Simulation summary

Q: What does r²SCAN+U+rVV10 give for NaMnInBr<sub>4</sub> in P2<sub>1</sub>/m?
A: The volume is 31 Å³ per atom.

Q: What does DFT (r2SCAN) give for Y2Pd5Zn5 in Pmmm?
A: The unscreened plasma energy of free electrons is 5.27 eV, the least unscreened plasma energy over polarisations is 4.45 eV, the lowest plasmon is 11.79 eV, the plasmonic quality −ε1/ε2 at 633 nm is 0.83, the sunlight absorbed by an opaque piece is 32 % and the daylight through a 10 nm film is 41 %.

Task: estimate the r²SCAN+U+rVV10 result for TiICl<sub>2</sub> in P-1.
Answer: mean Bader charge (Ti) 1.82 e, mean Bader charge (I) -0.49 e and mean Bader charge (Cl) -0.66 e

Q: What does DFT (r2SCAN) give for CaPd<sub>6</sub>Au<sub>5</sub> in Immm?
A: The mean Bader charge (Ca) is 1.36 e, the mean Bader charge (Pd) is -0.05 e and the mean Bader charge (Au) is -0.21 e.

Task: estimate the DFT (r2SCAN) result for Co<sub>2</sub>Ni<sub>5</sub>Pd<sub>5</sub> in C2/m.
Answer: site moments (Co) 2.16 μB

Task: estimate the r²SCAN+rVV10 result for CsPaH2Cl8 in P-1.
Answer: calculated band gap 2.9 eV

Task: estimate the r²SCAN+rVV10 result for Hf<sub>2</sub>VTe<sub>6</sub> in C2/m.
Answer: net moment 0.0 μB per atom

Q: What does r²SCAN+rVV10 give for La<sub>3</sub>GeN in P4/mbm?
A: The mean interband ε2 from 800 to 2500 nm is 19.

Task: estimate the DFT (r2SCAN) result for Y<sub>3</sub>ZrO in Pm-3m.
Answer: states at the Fermi level per eV per atom of its element (Y 4d) 0.77, states at the Fermi level per eV per atom of its element (Zr 4d) 0.95 and states at the Fermi level per eV per atom of its element (O 2p) 0.026

Task: estimate the DFT (r2SCAN) result for RbBe<sub>2</sub>InF<sub>8</sub> in C2/m.
Answer: mean Bader basin volume (Rb) 27.1 Å³, mean Bader basin volume (Be) 1.3 Å³, mean Bader basin volume (In) 11.0 Å³ and mean Bader basin volume (F) 16.2 Å³

Q: What does DFT (r2SCAN) give for HfFe<sub>4</sub>Sn in F-43m?
A: The elastic constant (C11) is 129 GPa, the elastic constant (C12) is 59.5 GPa and the elastic constant (C44) is 81.9 GPa.

Task: estimate the r²SCAN+rVV10 result for Na3Pm2AcS6 in C2/m (remark: 4f levels left out).
Answer: energy above hull 10 meV/atom, density 4.35 g/cm³ and formation energy with spin-orbit coupling -2.088 eV/atom